First-principles data

With AM05, we obtain for Ba2CaOsO6 (I4/m) (remark: not the ground state; doubtful: the smearing may have much effect on the result) a total magnetic moment per atom of 0.09 μB per atom.
Calculations on the chromium bismuth telluride CrBiTe2 (#166) (at 4.5 GPa) with r²SCAN yield a total magnetic moment per atom of 0.00 μB per atom.
With GGA-PBEsol, we obtain for Ni7Mg intermetallic (#225) (+0.5% biaxial strain in the (001) plane) (remark: doubtful) a total magnetic moment per atom of 0.37 μB per atom.
Calculations on MnFe3Co2Pt4 intermetallic (#25) (on the lattice of MnFe3Co2Ni4) with r²SCAN yield a total magnetic moment per atom of 1.68 μB per atom.
With r²SCAN, we obtain for Mn3Sn intermetallic (#223) (remark: not the ground state) a total magnetic moment per atom of 2.83 μB per atom.
With r²SCAN-L, we obtain for Co5Ni3 (I-4m2) a total magnetic moment per atom of 1.30 μB per atom.
With rMS-RPBEl, we obtain for UFe4Al intermetallic (#216) (remark: doubtful) a total magnetic moment per atom of 0.97 μB per atom.
Calculations on Ir4Mn intermetallic (#12) with vdW-DF-C09 yield a total magnetic moment per atom of 0.00 μB per atom.
With LDA+U, we obtain for NiMoF6 (R-3) (+1.2% uniaxial strain along [0001]) a total magnetic moment per atom of 0.00 μB per atom.
Calculations on Co3Ni (P-6m2) with AM05 yield a total magnetic moment per atom of 1.35 μB per atom.
Calculations on HgCoC4N4Se4 (#82) (+1.6% biaxial strain in the (001) plane, other dimensions held) with HISS yield a total magnetic moment per atom of 0.21 μB per atom.
Calculations on the manganese chromium aluminum sulfide Mn2Cr3AlS8 (#166) with r²SCAN yield a total magnetic moment per atom of 0.07 μB per atom.
With vdW-DF-cx, we obtain for Fe2Co3Ga intermetallic (#65) a total magnetic moment per atom of 1.58 μB per atom.
Calculations on MnPt6In intermetallic (#123) (+3.6% shear strain between [110] and [001]) with GGA-PBEsol yield a total magnetic moment per atom of 0.50 μB per atom.
With r²SCAN+D3(BJ), we obtain for KOsOCl4 (#12) (+0.8% uniaxial strain along [010]) (remark: doubtful: the k-mesh, or the interpolation on it, may be too coarse) a total magnetic moment per atom of 0.14 μB per atom.
With PBEsol+SOC, we obtain for the potassium dysprosium oxide KDyO2 (#166) a total magnetic moment per atom of 1.23 μB per atom.